Calculated properties

crystal, space group, case, theory, remark, result
gas-phase dissociative electron attachment e⁻ + AlMe3(CO) → AlMe2(CO) + CH3⁻, -, -, PBE0-D3(BJ)//ωB97X-D3(BJ), not checked against measurements, 0 K thermochemical threshold energy 2.86 eV
alpha-Al2O3, R-3c, Mg on Al's site, DD-RSH-CAM, a lower state may be missing; this method missed its lab check on levels, PL band width W(300 K) for electron capture by the 0 state 0.90 eV
defect of charge +2 consisting of holes self-trapped as a peroxide in non-crystalline Ga2O3, -, "on atoms within a few Å of an O site at the top of the valence band, originally bonded to Ga at 1.78 Å, Ga at 1.78 Å", DD-PBE0, "a learned potential made the glass; not checked against measurements, and a related check on crystals missed; a single hole may be bound too weakly; one site in one model", effective U parameter (correlation energy) -1.17 eV
amorphous oxide of In and Ga in the atomic ratio 2:1, -, "O atom (bonded to 2 In and 1 Ga; 2.86 Å from the defect) at interstitial H (charge +1; as a hydroxyl; nearest metals Ga at 2.5 Å, Ga at 2.6 Å, In at 2.7 Å, In at 2.8 Å and In at 2.9 Å)", DFT (r2SCAN), "not checked against measurements; a learned potential made the glass; without the cell's charged background, about 0.2 eV higher per unit of positive charge; with the core hole its sign may differ", "initial-state contribution to the O 1s binding energy shift from the average over O atoms in the defect-free film -0.46 eV; O 1s BE shift (initial state only, same atom, defective minus pristine) -0.10 eV"
oxidation of the Si–Ge bond in Si(OSiH3)2(GeH3)-GeH3 (a cluster model of native-oxide-covered SiGe) by aqueous peracetic acid, -, "3 further explicit waters, etchant at 1 mol/L, multistep oxidation", ωB97M-V/SMD//B3LYP-D4, this method missed its lab check; ωB97M-V's barriers for Ge and SiGe are far above those from measured etch rates, ΔE‡_elec(gas) contribution to ΔG‡ (25 °C) 41.3 kJ/mol; continuum solvation contribution to the Gibbs energy of activation at 25 °C -27.0 kJ/mol; ΔZPE term of the free-energy barrier ΔG‡ at 25 °C 1.7 kJ/mol; thermal enthalpy part of the Gibbs energy barrier at 25 °C -3.5 kJ/mol; entropy correction (-TΔS) to the Gibbs activation energy at 25 °C 66.9 kJ/mol
bulk NiF2, P42/mnm, etch reaction NiF2(s) + Hacac(g) → NiF(acac)(g) + HF(g), rev-vdW-DF2//r2SCAN+rVV10, only r2SCAN+rVV10 has a lab check's verdict, energy of the overall reaction per atom removed 1.79 eV
gas-phase dissociation TaEtCl⁻ → TaCl + C2H5⁻, -, -, ωB97M-V//ωB97X-D3(BJ), not checked against measurements; a ground state's spin is unsure, ΔE of dissociation at 0 K 4.18 eV
amorphous Ga-Zn oxide (Ga:Zn = 5:1), -, "O atom (bonded to 3 Ga; 2.62 Å from the defect) at interstitial H (charge -1; as a hydroxyl; nearest metals Ga at 2.3 Å, Zn at 2.8 Å, Ga at 3.0 Å, Ga at 3.1 Å and Ga at 3.1 Å)", HSE06 on r2SCAN geometries, "such values missed their lab check; a learned potential made the glass; metals trap two of the electrons, and in HSE06 such forms are almost never as stable as charge +1", oxygen-17 quadrupolar coupling C_Q 5.35 MHz
reaction CrOCl3(g) → CrCl3(g) + O(g), -, -, CCSD(T)//ωB97X-D3(BJ), not checked against measurements; some of this molecule's thresholds have a large triples correction, D_0 4.43 eV
gaseous CoH(CO)3, -, name: tricarbonylhydridocobalt, CCSD(T)//ωB97X-D3(BJ), not checked against measurements; spin-contaminated, adiabatic electron affinity (EA_a) 1.66 eV; vertical detachment energy of the anion 2.16 eV
Mg-doped wurtzite ZnO with Mg on 33.3% of cation sites, -, "(0001) film at 0% biaxial strain, one quasi-random Zn32Mg16O48 cell", r2SCAN+rVV10, -, average Bader charge of Zn 1.28 e; average Bader charge of Mg 1.73 e; average Bader charge of O -1.43 e
cubic boron arsenide, -, "W(B) center, charge -1, W relaxed off the site, like an interstitial beside a vacancy, no free-carrier scattering, 1e20 defects/cm³", HSE06 (partly with r2SCAN force constants) + T-matrix and Boltzmann transport, "the same calculation in r2SCAN missed its lab check on dopants that give free carriers; rough, as its electronic state depends on the k-points; rough, as it relaxed to another structure than r2SCAN's; that move may be an artifact of one k-point", "avg. phonon-defect scattering rate (ΔM only, f = 1.5 THz) 1.7 ns⁻¹; avg. phonon-defect scattering rate (ΔM only, f = 2 THz) 8.5 ns⁻¹; avg. phonon-defect scattering rate (ΔM only, f = 3 THz) 220 ns⁻¹; avg. phonon-defect scattering rate (ΔM only, f = 4 THz) 100 ns⁻¹; avg. phonon-defect scattering rate (ΔM only, f = 6 THz) 42 ns⁻¹; avg. phonon-defect scattering rate (ΔM only, f = 8 THz) 68 ns⁻¹"
a-HfO2 with an OH site density of 6.7 sites/nm², -, "bis(cyclopentadienyl)dimethylhafnium adsorbed, 1.19 nm² cell", HSE06-D3(BJ)//r2SCAN+rVV10, not checked against measurements; one patch of a glass that a learned potential made, non-dissociative adsorption energy (negative if bound) -1.51 eV
(0001)-oriented β-Si3N4 covered by NH2 and NH species at respective areal densities of 6.0 and 6.0 per nm², -, "etch step (*N)2(*NH)SiBr + HF(g) → (*N)2(*NH)SiF + HBr(g) (HF replacing Br), 1.50 nm² cell", HSE06-D3(BJ)//r2SCAN+rVV10, not checked against measurements, reactant adsorption energy (negative if bound) -0.68 eV; E_rxn (non-interacting products minus non-interacting reactants) -0.39 eV; final-state energy relative to the separated reactants (products still adsorbed) -0.78 eV; E_des of the gaseous product 0.39 eV
the gas-phase dissociation BH2(SiH3)⁺ → BH2 + SiH3⁺, -, -, ωB97M-V//ωB97X-D3(BJ), not checked against measurements, ΔE of dissociation at 0 K 2.12 eV
gas-phase electron-impact dissociative ionization e + GaCl2(OSiH3) → GaCl(OSiH3)⁺ + Cl + 2e, -, -, B2GP-PLYP-D3(BJ)//ωB97X-D3(BJ), not checked against measurements, 0 K thermochemical threshold energy 11.93 eV
amorphous indium gallium zinc oxide with an atomic ratio of In:Ga:Zn = 10:1:1, -, "Zn atom (neighbours O at 1.91, 1.93, 1.98 and 2.03 Å; nearest metal In at 3.05 Å; 2.22 Å from the defect) at interstitial H (charge +1; as a hydroxyl; nearest metals Zn at 2.2 Å, In at 2.6 Å, In at 2.7 Å, In at 2.8 Å and In at 2.9 Å)", HSE06 on r2SCAN geometries, "such values missed their lab check; a learned potential made the glass; the sign means little, as η is near 1", ⁶⁷Zn quadrupolar coupling constant C_Q -26.1 MHz; asymmetry η_Q of the quadrupole coupling tensor 0.91
tetragonal zirconium orthosilicate, I4_1/amd, La(Si) center, r2SCAN with HSE06 band edges + a polaron self-interaction correction, a charge may not be stable; this method missed its lab check on levels, ZPL position for electron capture by a center of charge 0 4.27 eV; E_rel (e⁻ capture at q = 0) 1.00 eV; mean phonon energy of the q → q − 1 electron-capture transition with q = 0 66 meV; Huang–Rhys factor (lower bound) for electron capture in the 0 charge state 15.3; classical activation energy for non-radiative electron capture by a centre of charge 0 2.65 eV; PL band width W(300 K) for electron capture by the 0 state 0.65 eV
isolated neutral Mg–Cr atom pair, -, "lowest electronic state found, classical scattering by the repulsive part of the potential, Cr striking Mg at rest, by laboratory energy", scalar-relativistic r2SCAN, not checked against measurements, nuclear stopping cross-section S_n(E) at E = 314 eV 411 eV Å²; nuclear stopping cross-section S_n(E) at E = 942 eV 672 eV Å²; nuclear stopping cross-section S_n(E) at E = 3139 eV 1000 eV Å²; nuclear stopping cross-section S_n(E) at E = 9418 eV 1370 eV Å²
neutral complex [Ge(C3H4O3)(OH)2(H2O)] in water, -, "trigonal bipyramidal, singlet, ligand bound by 1 alcohol O and 1 carboxyl O; ligand, in any protonation state: L-lactate", ωB97M-V/SMD//B3LYP-D4 with no outer waters, -, IAO partial charge of Ge 1.75 e; intrinsic atomic orbital charge on the L-lactate ligand -1.09 e; average intrinsic atomic orbital (IAO) charge per OH ligand -0.45 e; net charge on the water ligand from IAO population analysis 0.24 e; partial charge on the most positive H atom from intrinsic atomic orbital analysis 0.454 e
*Si(CH3)(OC(CH3)(CHC(CH3)(O))) → *SiOC(CH3)(CHC(CH3)(O)) + *CH3 step on molybdenum (110), -, -, r2SCAN+rVV10//rev-vdW-DF2, the same calculation in rev-vdW-DF2 missed its lab check, transition-state energy relative to the adsorbed reactant 1.38 eV
InGaZnO4 (amorphous), -, "O atom (bonded to 3 In and 1 Ga; 2.72 Å from the defect) at interstitial H (charge -1; as a hydroxyl; nearest metals Zn at 2.5 Å, Ga at 2.6 Å, Ga at 2.6 Å, Zn at 2.7 Å and In at 3.0 Å)", DFT (r2SCAN), "such values missed their lab check; a learned potential made the glass; it may ionize in a larger cell; metals trap two of the electrons, and in HSE06 such forms are almost never as stable as charge +1; includes a lasting rearrangement of the glass", oxygen-17 quadrupolar coupling C_Q 1.56 MHz; asymmetry η_Q of the quadrupole coupling tensor 0.10
gas-phase dissociative ionization e⁻ + SnMe2Et → SnMeEt⁺ + CH3 + 2 e⁻, -, -, r2SCAN-D4//ωB97X-D3(BJ), not checked against measurements, 0 K thermochemical threshold energy 8.98 eV
ZnO (P63mc) with Ti on 2.08% of the Zn sites (8.8×10²⁰ cm⁻³), -, "periodic array of neutral dopants, at the undoped r2SCAN lattice, no spin-orbit coupling", LAK on r2SCAN geometries, not checked against measurements, Fermi level position above the conduction band edge of the undoped host in the rigid-band approximation (RBA) at the same electron count 1.437 eV; N(E_F) of the undoped host with rigid bands filled to the same electron concentration 2.6e+21 per eV per cm³
hexagonal silicon carbide, P6_3mc, "substitutional Ge on the Si site at the (3,1) single Shockley stacking fault on the (0001) plane, 4H polytype, Zhdanov numbers counted towards the Si face, charge 0, relative to its hexagonal site in the bulk", PBEsol on rescaled r2SCAN geometries (VASP), not checked against measurements, "relative energy of the site in a cubic-stacked layer 0.9 Å from the fault centre towards the anion-terminated face 0.019 eV; E_seg (hexagonal stacking, 1.6 Å from the fault midplane toward the cation face) 0.000 eV"
CHCHCCO_ads on copper (111), -, -, RPBE//rev-vdW-DF2, the same calculation in rev-vdW-DF2 missed its lab check, "formation energy taking CH4(g), H2O(g) and H2(g) as reference states 7.95 eV"
La-doped wurtzite GaN with La on 8.33% of cation sites, -, "(0001) film at +3% biaxial strain, one quasi-random Ga44La4N48 cell", r2SCAN+rVV10, not checked against measurements, static dielectric tensor component ε_11 = ε_22 at constant strain (3 ∥ c) 12.29; static dielectric constant along c at fixed strain 12.81
otherwise bare Si(111) (2×2) adatom surface, -, "reaction H* + H* → H2(g) (recombinative desorption) at an adatom and the nearest rest atom (Ge-H and Ge-H), 1.54 nm² cell", transition-state theory on RPBE//r2SCAN+rVV10, r2SCAN+rVV10 missed its lab check on barriers; its electronic state is in doubt, log10 of the rate constant in s⁻¹ at 400 °C 0.5; log10 of the rate constant in s⁻¹ at 600 °C 3.5; log10 of the rate constant in s⁻¹ at 800 °C 5.4; log10 of the rate constant in s⁻¹ at 1000 °C 6.7
wurtzite gallium(III) nitride, P6_3mc, "B(Ga)–B(Ga) center, charge +1, spin 1/2, about C1 symmetry, nucleus: Ga with 4 N at 1.93 to 2.00 Å, 2.0 Å from the atom with the most spin", hybrid DFT (HSE06), the isotropic part lacks core polarization, Fermi contact term for ⁶⁹Ga -95.8 MHz; axial hyperfine coupling constant b of ⁶⁹Ga (with A∥ = a + 2b) -1.30 MHz
bare TiN(100), -, "C atom (bonded to 3 H and O) of intact adsorbed SiMe3(OMe), coverage 0.86 per nm²", PBEsol ΔSCF on r2SCAN+rVV10 geometries, "its lab check passed, but had no case like this; the hole is probably overscreened in this small cell", Fermi-referenced C 1s XPS binding energy calibrated to a single measured peak 287.53 eV
free-standing (100) slab of tetragonal (P42/nmc) ZrO2 with 12 cation layers, -, "indexed on a 3.6 × 3.6 × 5.2 Å cell, bare", r2SCAN+rVV10, not checked against measurements, "surface formation energy (mean of both faces) 1.6 J/m^2; relative energy ΔE referenced to monoclinic P21/c bulk 380.6 meV per cation; bulk energy difference ΔE, parent phase minus monoclinic (P21/c) phase 60.9 meV per cation; magnitude of the vacuum-level offset between the two faces 0.01 eV"
gas-phase dissociative ionization e⁻ + WOCl4(PMe3) → WOCl3(PMe3)⁺ + Cl + 2 e⁻, -, -, r2SCAN-D4//ωB97X-D3(BJ), not checked against measurements, 0 K thermochemical threshold energy 9.55 eV